SiC [P3m1], +3% biaxial strain in the (11-20) plane, other dimensions held by DFT (r2SCAN) => energy relative to the unstrained cell 33.03 meV/atom, mean in-plane stress, positive in tension 16.06 GPa